DFT results

Formula, Theory, Computed Eg (direct) [eV]
dimorphite (tetraarsenic trisulfide), r²SCAN+D3(BJ), 2.155